Calculated properties

Task: estimate the scalar-relativistic r2SCAN result for a free pair of neutral sulfur and tungsten atoms (lowest-energy spin-unrestricted solution found) (remark: spin-contaminated, so the true ground state's may differ).
Answer: net number of unpaired electrons at 1.3 Å 0.00, net number of unpaired electrons at 1.4 Å 0.00, net number of unpaired electrons at 1.5 Å 0.00, net number of unpaired electrons at 1.6 Å 0.00 and net number of unpaired electrons at 1.8 Å 0.00

Task: estimate the rev-vdW-DF2 with HSE06 band edges result for the point defect La_Mg in normal spinel magnesium aluminate (chemical potentials referenced to the elemental phases) (remark: not checked against measurements).
Answer: midgap formation energy 1.15 eV and favoured charge state with the Fermi energy at the middle of the band gap 1 e

Q: What does HSE06 on r2SCAN geometries give for O on As's site at the Ga core of the 90° Shockley partial in GaAs [F-43m] (Burgers vector 1/6⟨112⟩, line along ⟨110⟩, glide plane (111), core structure: glide set, with the double-period reconstruction, one defect per 16.0 Å of line) (remark: not checked against measurements)?
A: The equilibrium charge state q at the dislocation core for E_F = E_VBM + E_g/2 is 1 e, the equilibrium charge state q in the bulk for E_F = E_VBM + E_g/2 is 1 e and the (+1/-1) transition level above the bulk valence band maximum for the defect in bulk material is 0.96 eV.

Task: estimate the transition-state theory on r2SCAN+rVV10 result for SiH4 adsorbed on bare Ge(100), with buckled dimers (p(2×2)) (1.28 nm² cell, gas at 10 Pa).
Answer: log10 θ_mol,eq (fractional, non-reactive) at 250 °C -7.1

Q: What does r2SCAN+rVV10 give for Mo_4 on bare CoSi2(111) terminated by a Si-Co-Si trilayer (adsorption only, no surface reaction) (remark: this method missed its lab check; the flat form isn't level)?
A: The energy of the heaped or upright form less the flat-lying form is 0.61 eV.

Q: What does B2GP-PLYP-D3(BJ)//ωB97X-D3(BJ) give for Br-atom loss on electron ionization of gaseous IrOBr4 (products: IrOBr3⁺ + Br + 2 e⁻) (remark: not checked against measurements; spin-contaminated)?
A: The thermochemical threshold at 0 K is 10.43 eV.

Q: What does r2SCAN meta-GGA give for an O atom (bonded to 2 In and 1 Zn; 3.17 Å from the defect) at interstitial H (charge -1; as a hydroxyl; nearest metals Zn at 2.7 Å, In at 2.8 Å, In at 2.8 Å, In at 2.8 Å and Zn at 2.9 Å) in amorphous In-Ga-Zn oxide (In:Ga:Zn = 5:1:3) (remark: such values missed their lab check; a learned potential made the glass; it may ionize in a larger cell; metals trap two of the electrons, and in HSE06 such forms are almost never as stable as charge +1; includes a lasting rearrangement of the glass)?
A: The ¹⁷O QCC (C_Q) is 4.31 MHz and the electric field gradient asymmetry parameter is 0.26.

Task: estimate the RPBE ΔSCF on r2SCAN+rVV10 geometries result for a Cl atom (in Cl2P; bonded to P, and to Ir of the surface) of reacted PCl3 (split into Cl2P (on Ir and O) and Cl (on Ir)) on Ir(111) with a quarter monolayer of O adsorbed at fcc hollows in a (2×2) pattern (θ = 0.98 nm⁻²) (remark: its lab check passed, but had no case like this; other products may be lower).
Answer: Cl 2p3/2 core-level binding energy relative to E_F (calibrated against one experimental peak) 198.91 eV